{"formula": "5-layer stack of WS2 in AbA BcB CbC BaB AbA stacking", "case": "bottom-up stacking notation, uppercase anions", "xc": "rev-vdW-DF2", "remark": "not checked against measurements", "interplanar spacing across the van der Waals gap between layers 1 and 2 from the bottom [Å]": 3.051, "interplanar spacing across the van der Waals gap between layers 2 and 3 from the bottom [Å]": 3.055, "interplanar spacing across the van der Waals gap between layers 3 and 4 from the bottom [Å]": 3.050, "interplanar spacing across the van der Waals gap between layers 4 and 5 from the bottom [Å]": 3.056}
{"formula": "6L MoSe2 (AbA/BcB/CaC/AbA/BcB/CaC)", "case": "bottom-up stacking notation, uppercase anions", "xc": "DFT-LDA", "remark": "not checked against measurements", "interplanar spacing across the van der Waals gap between layers 1 and 2 from the bottom [Å]": 3.036, "interplanar spacing across the van der Waals gap between layers 2 and 3 from the bottom [Å]": 3.045, "interplanar spacing across the van der Waals gap between layers 3 and 4 from the bottom [Å]": 3.047, "interplanar spacing across the van der Waals gap between layers 4 and 5 from the bottom [Å]": 3.045, "interplanar spacing across the van der Waals gap between layers 5 and 6 from the bottom [Å]": 3.036}
{"formula": "6-layer WSe2 with AbA BcB AbA BcB AbA BcB stacking", "case": "bottom-up stacking notation, uppercase anions", "xc": "rev-vdW-DF2", "remark": "not checked against measurements", "interplanar spacing across the van der Waals gap between layers 1 and 2 from the bottom [Å]": 3.183, "interplanar spacing across the van der Waals gap between layers 2 and 3 from the bottom [Å]": 3.183, "interplanar spacing across the van der Waals gap between layers 3 and 4 from the bottom [Å]": 3.185, "interplanar spacing across the van der Waals gap between layers 4 and 5 from the bottom [Å]": 3.183, "interplanar spacing across the van der Waals gap between layers 5 and 6 from the bottom [Å]": 3.185}
{"formula": "3L-MoS2 with the stacking sequence AbA CaC AcA", "case": "bottom-up stacking notation, uppercase anions", "xc": "rev-vdW-DF2", "remark": "not checked against measurements", "interplanar spacing across the van der Waals gap between layers 1 and 2 from the bottom [Å]": 3.019, "interplanar spacing across the van der Waals gap between layers 2 and 3 from the bottom [Å]": 3.043}
{"formula": "a 5-layer stack of BN in Ab Bc Ca Ac Ca stacking", "case": "sites lettered from the bottom, anions in capitals", "xc": "optB86b-vdW", "remark": "not checked against measurements", "interplanar spacing across the van der Waals gap between layers 1 and 2 from the bottom [Å]": 3.259, "interplanar spacing across the van der Waals gap between layers 2 and 3 from the bottom [Å]": 3.251, "interplanar spacing across the van der Waals gap between layers 3 and 4 from the bottom [Å]": 3.263, "interplanar spacing across the van der Waals gap between layers 4 and 5 from the bottom [Å]": 3.270}
{"formula": "trilayer MoS2–WS2–MoS2 stacked AbA–BcB–AbA from the bottom up", "case": "anion positions in capital letters, lowest plane first, strained to remove the lattice mismatch", "xc": "optB86b-vdW", "remark": "not checked against measurements", "interplanar spacing across the van der Waals gap between layers 1 and 2 from the bottom [Å]": 3.056, "interplanar spacing across the van der Waals gap between layers 2 and 3 from the bottom [Å]": 3.056}
{"formula": "trilayer MoSe2–WSe2–MoSe2 stacked AbA–BcB–AbA from the bottom up", "case": "anion positions in capital letters, lowest plane first, strained to remove the lattice mismatch", "xc": "r2SCAN+rVV10", "remark": "not checked against measurements", "interplanar spacing across the van der Waals gap between layers 1 and 2 from the bottom [Å]": 3.270, "interplanar spacing across the van der Waals gap between layers 2 and 3 from the bottom [Å]": 3.270}
{"formula": "a 4-layer stack of H-MoTe2 in AbA BcB CaC AcA stacking", "case": "sites lettered from the bottom, anions in capitals", "xc": "optB86b-vdW", "remark": "not checked against measurements", "interplanar spacing across the van der Waals gap between layers 1 and 2 from the bottom [Å]": 3.446, "interplanar spacing across the van der Waals gap between layers 2 and 3 from the bottom [Å]": 3.449, "interplanar spacing across the van der Waals gap between layers 3 and 4 from the bottom [Å]": 3.404}
{"formula": "a 4-layer stack of WSi2N4 in AbBcBbA BcCaCcB AbBcBbA BcCaCcB stacking", "case": "sites lettered from the bottom, anions in capitals", "xc": "rev-vdW-DF2", "remark": "not checked against measurements", "interplanar spacing across the van der Waals gap between layers 1 and 2 from the bottom [Å]": 2.996, "interplanar spacing across the van der Waals gap between layers 2 and 3 from the bottom [Å]": 2.996, "interplanar spacing across the van der Waals gap between layers 3 and 4 from the bottom [Å]": 2.996}
{"formula": "a 3-layer stack of GaS in AbbA BccB CbbC stacking", "case": "sites lettered from the bottom, anions in capitals", "xc": "optB86b-vdW", "remark": "not checked against measurements", "interplanar spacing across the van der Waals gap between layers 1 and 2 from the bottom [Å]": 3.120, "interplanar spacing across the van der Waals gap between layers 2 and 3 from the bottom [Å]": 3.150}